rev-vdW-DF2 gives the band of the symmetric N-H stretch of weakly hydrogen-bonded NH2 bonded to Si (one mode per cell) at the reacting site after the step N-H* + Ru(EtCp)(dmpd) → N-Ru(EtCp)* + Hdmpd (dmpd = 2,4-dimethylpentadienyl) on β-Si3N4(0001) with 6.0 NH2 and 6.0 NH per nm² (1.5 nm² cell) (remark: the product may have lower forms) a ⟨d⟩ of the stretching bonds of 1.024 Å. DFT-PBEsol predicts that the band of the antisymmetric C-H stretch of CH2 bonded to C and O (the lower in wavenumber of 2 such; one mode per cell) at the reacting site after the step O-HfCl3* + glycol → O-HfCl2(OCH2CH2OH)* + HCl (earlier: HfCl4 binds at O-H and loses Cl as HCl) on α-cristobalite SiO2(101) slab bearing 4.9 single silanols (≡Si-OH) per square nanometer of surface (cell covering 1.6 square nanometres) (remark: another conformer than in r2SCAN+rVV10; the product may have lower forms) has a ⟨d⟩ of the stretching bonds of 1.106 Å. DFT-PBEsol predicts that the band of the antisymmetric C-H stretch of CH3 bonded to two Zn (the higher in wavenumber of 2 such; one mode per cell) at the reacting site after the step AlMe2* → AlMe* + Me* (earlier: AlMe3 monomer dissociates at its bond to Me) on uncovered amorphous InGaZnO4 (cell covering 1.2 square nanometres) (remark: one small patch, and a learned potential made the glass; the product may have lower forms) has a ⟨d⟩ of the stretching bonds of 1.103 Å. rev-vdW-DF2 gives the band of the Si-O stretch of O bonded to two Hf and Si (one mode per cell) at the reacting site after the step O-H* + SiMe3(NMe2) → O-SiMe3* + HNMe2 on OH-covered monoclinic HfO2(-111) (2.3 terminal OH nm⁻², 2.3 bridging OH nm⁻²) (cell covering 1.3 square nanometres) (remark: the product may have lower forms) a ⟨d⟩ of the stretching bonds of 1.677 Å. rev-vdW-DF2 gives the band of the N-C stretch of CH2 bonded to C and N (mixed with the N-C stretch of CH3 bonded to N; the higher in wavenumber of 2 such; 3 modes per cell) at the reacting site after the step Si-H* + Hf(NEtMe)4 → Si-Hf(NEtMe)3* + HNEtMe on Si(100)-(2×1), with one H on each dimer atom (1.2 nm² cell) (remark: the product may have lower forms) a ⟨d⟩ of the stretching bonds of 1.458 Å. r2SCAN+rVV10 gives the band of the B-F stretch of F bonded to B (one mode per cell) at the reacting site before the step F* + BF2* → BF3 (earlier: BF3 dissociates at its bond to F) on pristine Mo(110) (cell covering 1.1 square nanometres) a ⟨d⟩ of the stretching bonds of 1.325 Å and a k_∥ (Cartesian, interatomic, along the bond) of 33.4 eV/Å². rev-vdW-DF2 predicts that the band of the C-C stretch of CH bonded to two C and Pt (mixed with the bend of CH bonded to two C and Pt; C-C stretch of CH2 bonded to C and Ru; the 4th highest in wavenumber of 4 such; one mode per cell) at the reacting site after the step Pt(MeCp)Me3 → C9H15Pt* + H* (Pt(MeCp)Me3 dissociates at a C-H bond of the ring's methyl) on (2×2)-O/Ru(0001), 0.25 ML in hcp hollow sites (cell covering 1.0 square nanometres) (remark: the product may have lower forms) has a ⟨d⟩ of the stretching bonds of 1.429 Å. r2SCAN+rVV10 predicts that the band of the O-H stretch of hydrogen-bonded OH bonded to two Al (one mode per cell) at the reacting site before the step O-H* + Si(nPr)Cl3 → O-Si(nPr)Cl2* + HCl on hydroxylated α-Al2O3(0001) (15.3 bridging OH/nm²) (cell covering 1.4 square nanometres) has a ⟨d⟩ of the stretching bonds of 0.973 Å, a k_∥ (Cartesian, interatomic, along the bond) of 43.7 eV/Å² and a HB length (H...O) of 2.08 Å. rev-vdW-DF2 predicts that the band of the antisymmetric Si-F stretch of F bonded to Si (the lower in wavenumber of 2 such; one mode per cell) at the reacting site before the step F* + SiF3* → SiF4 (earlier: SiF4 dissociates at its bond to F) on pristine Ir(111) (cell covering 1.0 square nanometres) has a ⟨d⟩ of the stretching bonds of 1.608 Å.